Ba1 O6 Sn1 Sr1 Ti1 (Pmm2) by LDA (remark: doubtful: the cell and its end members may not have kept one structure) => energy of mixing from Ba2TiSnO6 and Sr2TiSnO6 in the P4mm structure 2.740 meV/atom